Simulation summary

According to PBE+D3(BJ), PbSiCl₆ [C2] has a shortest Cl–X distance (X in the first shell) of 2.212 Å and a longest center-to-vertex distance in the Cl coordination polyhedron of 2.255 Å.

According to PBEsol+D3, In₂BP₂As [Imm2] has a mean atomic volume of 20.3 Å³ per atom.

At the PBE+D3 level, disilver sulfide [Pn3̄m] (remark: without LO-TO splitting) shows a highest phonon wavenumber at q = 0 (without LO–TO splitting) of 373 cm^-1.

At the GGA-PBEsol level, Mn₉PtNi₂ [P4/mmm] (remark: not the ground state) shows a ρ of 10.02 g/cm3, a mean nearest-neighbour distance of 2.470 Å, an a-axis length of 3.552 Å, a lattice parameter c of 10.60 Å and a mean first-shell distance ⟨R⟩ for the Mn site of 2.566 Å.

According to HSE06@PBE, rock-salt lithium fluoride (under an applied pressure of 10 GPa) has a calculated minimum direct band gap of 12.71 eV. Experimentally, LiF (rock salt, Fm-3m) at ambient pressure has a band gap of 13.7 eV (mostly low-temperature values).

At the GGA-PBE level, HfTi₄Cr₂N₇ [R3m] shows a ρ of 6.992 g/cm3, a mean nearest-neighbour distance of 2.116 Å, an a-axis length of 3.037 Å, a lattice parameter c of 51.04 Å and a mean bond length between the Cr site and its 6 nearest neighbours of 2.092 Å.

According to GGA-PBEsol, ordered Ga₁.₅Al₀.₅O₃ [Cm] has a hole eff. mass (directional harmonic avg.) of 2.961 m_0.

At the GGA-PBE level, Ni [Fm-3m] shows a N(E) within ~0.2 eV of EF of 1.698 states/eV per atom, a mean magnitude of the group velocity on the Fermi surface of 2.772 10⁵ m/s, a spin polarisation near the Fermi level of -79.83 %, a shear modulus (VRH average) of 93.46 GPa, an aggregate Young's modulus Y (VRH) of 241.9 GPa and an elastic stiffness constant C11 of 273.9 GPa. Experiment gives it a shear modulus of 80 GPa, a Young's modulus of 210 GPa (fcc) and a C11 of 246.5 GPa (fcc).

According to GGA-PBE, ordered In₀.₈Ga₀.₂Sb [R3m] (+1% [112̄0] uniaxial strain) has an E_strain of 0.552 meV/atom and a tension-positive uniaxial stress of 0.515 GPa.

At the GGA-PBEsol level, Ru3Ir2Co [P-3m1] (-0.75% uniaxial strain along [0001]) shows a mean atomic volume of 13.1 Å³ per atom.

At the TASK level, PbZnNCl [P3m1] (-1.5% biaxial strain in the (0001) plane) (remark: doubtful) shows an electron effective mass of 0.36 m_0.

According to GGA-PBEsol, B1 silver monochloride (-0.75% [110] uniaxial strain) (remark: doubtful) has a hole eff. mass (directional harmonic avg.) of 0.627 m_0.